Calculated properties

Compound, System, Functional, Remark, Result
"capacitor stack at 0 V (film: wurtzite AlN (0001), both electrodes: Ru (0001))", "12 cation planes thick, hcp Ru strained to fit the film, abrupt single-domain model", RPBE on r2SCAN+rVV10 geometries, the same calculation in HSE06 missed its lab check; sensitive to the k-mesh, Schottky barrier for electrons Φ_Bn (P away from the contact) 2.61 eV; n-type Schottky barrier with polarisation pointing towards the interface 2.80 eV; Schottky barrier for holes Φ_Bp (P away from the contact) 1.74 eV; depth of the valence-band maximum below the electrode Fermi level (P toward the interface) 1.55 eV
zero-bias junction of FE Hf₀.₅Zr₀.₅O₂(001) (Pca2_1) with N-terminated VN(111) on both sides, "8-cation-layer ordered-alloy film, NaCl-type VN coherently strained to it, single domain, atomically abrupt interfaces, cubic fluorite as the polarization reference", HSE06 band edges on the r2SCAN+rVV10 line-up, this method missed its lab check; an electrode reconstructed; sensitive to spin, Schottky barrier for electrons Φ_Bn (P away from the contact) 2.37 eV; n-type Schottky barrier with polarisation pointing towards the interface 3.41 eV; Schottky barrier for holes Φ_Bp (P away from the contact) 3.47 eV; depth of the valence-band maximum below the electrode Fermi level (P toward the interface) 2.42 eV
polar Pca2_1 Hf₀.₅Zr₀.₅O₂(001) slab between the (110) faces of two molybdenum electrodes shorted together, "8-cation-layer ordered-alloy film, bcc-Mo electrodes strained to the film lattice, monodomain, sharp interfaces, P relative to cubic fluorite, topmost cation layer fully substituted with Al, 1/2 O vacancies at the top interface per cation in that layer, P pointing toward the top electrode", PBEsol with a finer k-mesh on r2SCAN+rVV10 geometries, the same calculation in HSE06 missed its lab check, Schottky barrier for electrons Φ_Bn (P away from the contact) 1.33 eV; n-type Schottky barrier with polarisation pointing towards the interface 0.80 eV; Schottky barrier for holes Φ_Bp (P away from the contact) 2.69 eV; depth of the valence-band maximum below the electrode Fermi level (P toward the interface) 3.22 eV
"metal–ferroelectric–metal stack (P4mm PbTiO₃ (001) film, NiAl (001) electrodes with Ni termination, short-circuited)", "TiO₂-terminated film of 17 cation planes, NiAl electrodes (CsCl structure) coherently strained to the film, sharp interfaces, monodomain", RPBE on r2SCAN+rVV10 geometries, "the same calculation in HSE06 missed its lab check; carriers spilled into the film in r2SCAN+rVV10, so barriers and fields reflect a pinned band edge, not the interface", Schottky barrier for electrons Φ_Bn (P away from the contact) 0.58 eV; n-type Schottky barrier with polarisation pointing towards the interface -0.42 eV; Schottky barrier for holes Φ_Bp (P away from the contact) 1.14 eV; depth of the valence-band maximum below the electrode Fermi level (P toward the interface) 2.14 eV
shorted W(110)/t-Hf₀.₅Zr₀.₅O₂(100) (P42/nmc)/W(110) capacitor, "8 cation planes thick, ordered alloy, clamped to the polar phase's lattice, pseudocubic indices, fourfold axis in the plane along the polar phase's long axis, bcc W strained to fit the film, abrupt single-domain model", PBEsol on r2SCAN+rVV10 geometries, the same calculation in HSE06 missed its lab check, average electron Schottky barrier of the top and bottom interfaces 0.93 eV; hole barrier height averaged over both interfaces 3.33 eV
polar Pca2_1 Hf₀.₅Zr₀.₅O₂(111) slab between the (0001) faces of two ruthenium electrodes shorted together, "6 cation planes thick, ordered alloy, hcp Ru strained to fit the film, abrupt single-domain model, polarization counted from cubic fluorite, with 1/2 O removed for each outermost cation at its top interface, polarized toward the top interface", r2SCAN+rVV10, the same calculation in HSE06 missed its lab check, Schottky barrier for electrons Φ_Bn (P away from the contact) 1.75 eV; n-type Schottky barrier with polarisation pointing towards the interface 1.58 eV; Schottky barrier for holes Φ_Bp (P away from the contact) 2.84 eV; depth of the valence-band maximum below the electrode Fermi level (P toward the interface) 3.01 eV
a shorted capacitor of wurtzite GaN (0001) between Ta(110) electrodes, "8 cation planes thick, bcc Ta strained to fit the film, single domain", PBEsol on r2SCAN+rVV10 geometries, "the same calculation in HSE06 missed its lab check; an interface reacted; carriers spilled into the film in r2SCAN+rVV10, so barriers and fields reflect a pinned band edge, not the interface; in GaN, electron barriers came out too high and hole barriers too low", Schottky barrier for electrons Φ_Bn (P away from the contact) -0.55 eV; n-type Schottky barrier with polarisation pointing towards the interface 0.75 eV; Schottky barrier for holes Φ_Bp (P away from the contact) 2.43 eV; depth of the valence-band maximum below the electrode Fermi level (P toward the interface) 1.13 eV
a shorted capacitor of tetragonal (P4mm) BaTiO3 (001) between Ir(001) electrodes, "16 cation planes thick, ending in TiO2 below and BaO above, fcc Ir strained to fit the film, abrupt single-domain model, polarized toward the top interface", r2SCAN+rVV10, the same calculation in HSE06 missed its lab check, Schottky barrier for electrons Φ_Bn (P away from the contact) 0.44 eV; n-type Schottky barrier with polarisation pointing towards the interface 0.99 eV; Schottky barrier for holes Φ_Bp (P away from the contact) 1.79 eV; depth of the valence-band maximum below the electrode Fermi level (P toward the interface) 1.25 eV
short-circuited CoSi₂(001)/AlN(0001)/CoSi₂(001) capacitor with a wurtzite film and Co-terminated electrodes, "t = 8 cation planes, CoSi₂ (C1, fluorite) strained to film, abrupt, single-domain", RPBE on r2SCAN+rVV10 geometries, the same calculation in HSE06 missed its lab check; an electrode reconstructed, Schottky barrier for electrons Φ_Bn (P away from the contact) 3.15 eV; n-type Schottky barrier with polarisation pointing towards the interface 1.85 eV; Schottky barrier for holes Φ_Bp (P away from the contact) 1.15 eV; depth of the valence-band maximum below the electrode Fermi level (P toward the interface) 2.44 eV
short-circuited Pt(111)/Hf₀.₅Zr₀.₅O₂(111)/Pt(111) capacitor with the film in the ferroelectric Pca2_1 phase, "film thickness 6 cation planes, chemically ordered alloy, face-centered cubic platinum strained in-plane to match the film, atomically sharp interfaces, single-domain state, P measured from cubic fluorite", TASK on r2SCAN+rVV10 geometries, the same calculation in HSE06 missed its lab check; an electrode reconstructed, Schottky barrier for electrons Φ_Bn (P away from the contact) 2.86 eV; n-type Schottky barrier with polarisation pointing towards the interface 2.86 eV; Schottky barrier for holes Φ_Bp (P away from the contact) 2.45 eV; depth of the valence-band maximum below the electrode Fermi level (P toward the interface) 2.46 eV
a shorted capacitor of tetragonal (P4mm) BaTiO3 (001) between SrO-ended SrRuO3(001) electrodes, "17 cation planes thick, ending in TiO2, at -1% biaxial strain, cubic perovskite SrRuO3 strained to fit the film, abrupt single-domain model", RPBE on r2SCAN+rVV10 geometries, "the same calculation in HSE06 missed its lab check; sensitive to spin; a band edge is near the Fermi level in r2SCAN+rVV10, so carriers may spill into the film", Schottky barrier for electrons Φ_Bn (P away from the contact) 1.02 eV; n-type Schottky barrier with polarisation pointing towards the interface 0.10 eV; Schottky barrier for holes Φ_Bp (P away from the contact) 0.90 eV; depth of the valence-band maximum below the electrode Fermi level (P toward the interface) 1.81 eV
a shorted capacitor of wurtzite GaN (0001) between O-ended IrO2(101) electrodes, "8 cation planes thick, rutile IrO2 strained to fit the film, single domain", r2SCAN+rVV10, "the same calculation in HSE06 missed its lab check; the electrode is strained by up to 5.6%; an interface reacted; in GaN, electron barriers came out too high and hole barriers too low", Schottky barrier for electrons Φ_Bn (P away from the contact) 0.82 eV; n-type Schottky barrier with polarisation pointing towards the interface 1.45 eV; Schottky barrier for holes Φ_Bp (P away from the contact) 1.51 eV; depth of the valence-band maximum below the electrode Fermi level (P toward the interface) 0.87 eV
a shorted capacitor of polar (Pca21) HfO2 (001) between Ru(0001) electrodes, "8 cation planes thick, hcp Ru strained to fit the film, abrupt single-domain model, polarization counted from cubic fluorite", PBEsol with a finer k-mesh on r2SCAN+rVV10 geometries, the same calculation in HSE06 missed its lab check; the electrode is strained by up to 6.4%, Schottky barrier for electrons Φ_Bn (P away from the contact) 2.18 eV; n-type Schottky barrier with polarisation pointing towards the interface 2.38 eV; Schottky barrier for holes Φ_Bp (P away from the contact) 2.23 eV; depth of the valence-band maximum below the electrode Fermi level (P toward the interface) 2.03 eV
short-circuited Ni(111)/wurtzite AlN(0001)/Ni(111) capacitor, "8-cation-plane slab, fcc Ni epitaxially strained to the slab, atomically abrupt contacts, no domain walls", PBEsol on r2SCAN+rVV10 geometries, the same calculation in HSE06 missed its lab check, Schottky barrier for electrons Φ_Bn (P away from the contact) 2.44 eV; n-type Schottky barrier with polarisation pointing towards the interface 2.67 eV; Schottky barrier for holes Φ_Bp (P away from the contact) 1.79 eV; depth of the valence-band maximum below the electrode Fermi level (P toward the interface) 1.56 eV
short-circuited Mo(110)/wurtzite AlN(0001)/Mo(110) capacitor, "sharp-interface monodomain model, 10 cation planes, Mo (bcc, Im-3m) strained to the film's in-plane cell", RPBE on r2SCAN+rVV10 geometries, the same calculation in HSE06 missed its lab check, Schottky barrier for electrons Φ_Bn (P away from the contact) 1.92 eV; n-type Schottky barrier with polarisation pointing towards the interface 2.54 eV; Schottky barrier for holes Φ_Bp (P away from the contact) 2.43 eV; depth of the valence-band maximum below the electrode Fermi level (P toward the interface) 1.81 eV
short-circuited Pt(111)/wurtzite Al₀.₆₇Sc₀.₃₃N(0001)/Pt(111) capacitor, "8 cation planes thick, ordered alloy with zigzag chains of the rarer cation, fcc Pt strained to fit the film, abrupt single-domain model, with Mg in place of all the outermost cations at its top interface, polarized away from the top interface", TASK on r2SCAN+rVV10 geometries, the same calculation in HSE06 missed its lab check, Schottky barrier for electrons Φ_Bn (P away from the contact) 2.72 eV; n-type Schottky barrier with polarisation pointing towards the interface 2.62 eV; Schottky barrier for holes Φ_Bp (P away from the contact) 1.19 eV; depth of the valence-band maximum below the electrode Fermi level (P toward the interface) 1.29 eV
"metal–ferroelectric–metal stack (P4mm KNbO₃ (001) film, RhAl (001) electrodes with Rh termination, short-circuited)", "KO-terminated film of 17 cation planes, RhAl electrodes (CsCl structure) coherently strained to the film, sharp interfaces, monodomain", RPBE on r2SCAN+rVV10 geometries, "the same calculation in HSE06 missed its lab check; the electrode is strained by up to 5.6%; carriers spilled into the film in r2SCAN+rVV10, so barriers and fields reflect a pinned band edge, not the interface", Schottky barrier for electrons Φ_Bn (P away from the contact) 0.74 eV; n-type Schottky barrier with polarisation pointing towards the interface -0.07 eV; Schottky barrier for holes Φ_Bp (P away from the contact) 0.89 eV; depth of the valence-band maximum below the electrode Fermi level (P toward the interface) 1.71 eV
short-circuited W(110)/wurtzite Al₀.₆₇Sc₀.₃₃N(0001)/W(110) capacitor, "abrupt-interface single-domain slab with 8 cation planes, minority cations forming ordered zigzag chains, film lattice imposed in plane on bcc W", LDA on r2SCAN+rVV10 geometries, the same calculation in HSE06 missed its lab check, Schottky barrier for electrons Φ_Bn (P away from the contact) 0.73 eV; n-type Schottky barrier with polarisation pointing towards the interface 1.18 eV; Schottky barrier for holes Φ_Bp (P away from the contact) 2.09 eV; depth of the valence-band maximum below the electrode Fermi level (P toward the interface) 1.63 eV
short-circuited Al(111)/wurtzite Al₀.₆₇Sc₀.₃₃N(0001)/Al(111) capacitor, "8 cation planes thick, ordered alloy with zigzag chains of the rarer cation, fcc Al strained to fit the film, abrupt single-domain model, with 1/3 F added for each outermost cation at its top interface, polarized away from the top interface", RPBE on r2SCAN+rVV10 geometries, the same calculation in HSE06 missed its lab check; an electrode reconstructed, Schottky barrier for electrons Φ_Bn (P away from the contact) 1.53 eV; n-type Schottky barrier with polarisation pointing towards the interface 0.87 eV; Schottky barrier for holes Φ_Bp (P away from the contact) 1.25 eV; depth of the valence-band maximum below the electrode Fermi level (P toward the interface) 1.92 eV
wurtzite AlN(0001) capacitor with B-terminated TiB₂(0001) electrodes under short-circuit boundary conditions, "8-cation-plane slab, TiB₂ in the AlB₂ structure epitaxially strained to the slab, atomically abrupt contacts, no domain walls", PBEsol on r2SCAN+rVV10 geometries, the same calculation in HSE06 missed its lab check, Schottky barrier for electrons Φ_Bn (P away from the contact) 1.62 eV; n-type Schottky barrier with polarisation pointing towards the interface 2.81 eV; Schottky barrier for holes Φ_Bp (P away from the contact) 2.63 eV; depth of the valence-band maximum below the electrode Fermi level (P toward the interface) 1.44 eV
short-circuited TaC(111)/Al₀.₇₅Sc₀.₂₅N(0001)/TaC(111) capacitor with a wurtzite film and Ta-terminated electrodes, "thickness = 8 cation planes, lower-concentration cation in ordered zigzag chains, misfit strain applied to the rock-salt TaC electrodes, abrupt interfaces and a single domain assumed", HSE06 band edges on the r2SCAN+rVV10 line-up, this method missed its lab check, Schottky barrier for electrons Φ_Bn (P away from the contact) 1.99 eV; n-type Schottky barrier with polarisation pointing towards the interface 1.07 eV; Schottky barrier for holes Φ_Bp (P away from the contact) 2.92 eV; depth of the valence-band maximum below the electrode Fermi level (P toward the interface) 3.84 eV
T-phase (P4mm) BaTiO₃ (001) layer between two grounded Pt (001) contacts, "13 cation planes thick, ending in TiO2, fcc Pt strained to fit the film, abrupt single-domain model", PBEsol on r2SCAN+rVV10 geometries, "the same calculation in HSE06 missed its lab check; carriers spilled into the film in r2SCAN+rVV10, so barriers and fields reflect a pinned band edge, not the interface", Schottky barrier for electrons Φ_Bn (P away from the contact) 0.17 eV; n-type Schottky barrier with polarisation pointing towards the interface -0.31 eV; Schottky barrier for holes Φ_Bp (P away from the contact) 1.64 eV; depth of the valence-band maximum below the electrode Fermi level (P toward the interface) 2.11 eV
zero-bias junction of FE Hf₀.₅Zr₀.₅O₂(001) (Pca2_1) with N-terminated MoN(0001) on both sides, "t_FE = 8 cation layers, ordered alloy, MoN (NiAs type) strained to match the FE, single domain, abrupt electrode/FE interfaces, P = 0 for cubic fluorite", PBEsol in Quantum ESPRESSO on r2SCAN+rVV10 geometries, the same calculation in HSE06 missed its lab check; the electrode is strained by up to 8.1%; an electrode reconstructed, Schottky barrier for electrons Φ_Bn (P away from the contact) 2.29 eV; n-type Schottky barrier with polarisation pointing towards the interface 2.63 eV; Schottky barrier for holes Φ_Bp (P away from the contact) 1.78 eV; depth of the valence-band maximum below the electrode Fermi level (P toward the interface) 1.44 eV
short-circuited Nb(110)/wurtzite Al₀.₆₇Sc₀.₃₃N(0001)/Nb(110) capacitor, "abrupt-interface single-domain slab with 8 cation planes, minority cations forming ordered zigzag chains, film lattice imposed in plane on bcc Nb", RPBE on r2SCAN+rVV10 geometries, the same calculation in HSE06 missed its lab check; the electrode is strained by up to 5.1%, Schottky barrier for electrons Φ_Bn (P away from the contact) 0.67 eV; n-type Schottky barrier with polarisation pointing towards the interface 0.76 eV; Schottky barrier for holes Φ_Bp (P away from the contact) 2.30 eV; depth of the valence-band maximum below the electrode Fermi level (P toward the interface) 2.21 eV